Simulation summary

| Crystal | System | Method | Remark | Upper temperature limit of the ALD window (scanned from 50 to 400 °C) [°C] |
|---|---|---|---|---|
| plasma-free ALD of Pt metal on Pt(111) by successive pulses of Pt(CH3)2(CO)2, O2 and NH3 | doses: 10 Pa for 2 s then 100 Pa for 10 s then 100 Pa for 10 s, with 5 s purges | a mean-field microkinetic model on optB88-vdW//rev-vdW-DF2 (worse than guessing on published processes) | this model missed its lab check; the model has no sink for the precursor's carbon, so any that stays limits growth; no sign that the precursor is stable; saturation is unsure, as dense layers rebuild the surface | 400 |
| thermal Rh ALD on Rh(211) with (ethylcyclopentadienyl)(1,5-cyclooctadiene)rhodium(I) as the precursor and N2H4 as the co-reactant | doses: 10 Pa for 2 s then 100 Pa for 10 s, with 5 s purges, cod: 1,5-cyclooctadiene | a mean-field microkinetic model on optB88-vdW//rev-vdW-DF2 (worse than guessing on published processes) | this model missed its lab check; every site acts as a step edge in the model; the precursor already loosens a ligand as it lands; the model has no sink for the precursor's carbon, so any that stays limits growth; no sign that the precursor is stable | 400 |